DFT results

compound; space group; method; result
Ce1 Rh1; Cmcm; r²SCAN; "unscreened plasma energy of free electrons 3.69 eV; least unscreened plasma energy over polarisations 3.33 eV; lowest plasmon 11.67 eV; sunlight absorbed by an opaque piece 43 %; daylight through a 10 nm film 17 %; width of hyperbolic range 0.00 eV"
Co4 Ge6 Mg1; I-42m; r²SCAN; "unscreened plasma energy of free electrons 2.86 eV; least unscreened plasma energy over polarisations 1.78 eV; lowest plasmon 18.57 eV; sunlight absorbed by an opaque piece 53 %; daylight through a 10 nm film 22 %; width of hyperbolic range 0.00 eV"
Ti2InC; R-3m; r²SCAN; "unscreened plasma energy of free electrons 3.67 eV; least unscreened plasma energy over polarisations 2.14 eV; lowest plasmon 15.10 eV; sunlight absorbed by an opaque piece 47 %; daylight through a 10 nm film 21 %; width of hyperbolic range 0.00 eV"
Au1 Bi2 Y1; P4/nmm; r2SCAN+rVV10; "unscreened plasma energy of free electrons 4.71 eV; least unscreened plasma energy over polarisations 3.56 eV; lowest plasmon 12.65 eV; plasmonic quality −ε1/ε2 at 633 nm 0.26; sunlight absorbed by an opaque piece 34 %; daylight through a 10 nm film 16 %"
TiNbMnFe; P4mm; r²SCAN; "unscreened plasma energy of free electrons 3.41 eV; least unscreened plasma energy over polarisations 2.64 eV; lowest plasmon 10.87 eV; sunlight absorbed by an opaque piece 40 %; daylight through a 10 nm film 11 %; width of hyperbolic range 0.00 eV"
LaPdCuGe2; I-4m2; r²SCAN; "unscreened plasma energy of free electrons 5.40 eV; least unscreened plasma energy over polarisations 4.84 eV; lowest plasmon 14.27 eV; sunlight absorbed by an opaque piece 46 %; daylight through a 10 nm film 35 %; width of hyperbolic range 0.00 eV"
Fe2 O9 Pt1 Sr3; P-3m1; r2SCAN+U; "unscreened plasma energy of free electrons 1.94 eV; least unscreened plasma energy over polarisations 1.43 eV; sunlight absorbed by an opaque piece 70 %; daylight through a 10 nm film 62 %; mean interband ε2 from 800 to 2500 nm 9.1"
YRh5Si2; Immm; r²SCAN; "unscreened plasma energy of free electrons 4.28 eV; least unscreened plasma energy over polarisations 3.70 eV; lowest plasmon 18.74 eV; plasmonic quality −ε1/ε2 at 633 nm 0.24; sunlight absorbed by an opaque piece 37 %; daylight through a 10 nm film 24 %"
Mo3Ir5; Amm2; r²SCAN; "unscreened plasma energy of free electrons 4.31 eV; least unscreened plasma energy over polarisations 4.07 eV; sunlight absorbed by an opaque piece 36 %; daylight through a 10 nm film 10 %; width of hyperbolic range 0.00 eV; mean interband ε2 from 800 to 2500 nm 58"
Gd2 Ir1 Pb1; P4/mmm; r²SCAN; "unscreened plasma energy of free electrons 4.13 eV; least unscreened plasma energy over polarisations 1.88 eV; lowest plasmon 12.24 eV; plasmonic quality −ε1/ε2 at 633 nm 0.04; sunlight absorbed by an opaque piece 41 %; daylight through a 10 nm film 24 %"
Al10 Ca1 Pd2; Cmcm; r²SCAN; "unscreened plasma energy of free electrons 3.84 eV; least unscreened plasma energy over polarisations 2.71 eV; lowest plasmon 15.86 eV; plasmonic quality −ε1/ε2 at 633 nm 0.48; sunlight absorbed by an opaque piece 29 %; daylight through a 10 nm film 13 %"
Ag1 In1 Y2; Fm-3m; r²SCAN; "unscreened plasma energy of free electrons 2.81 eV; lowest plasmon 4.97 eV; width of clear window above plasmon 0.00 eV; plasmonic quality −ε1/ε2 at 633 nm 0.03; sunlight absorbed by an opaque piece 48 %; daylight through a 10 nm film 31 %"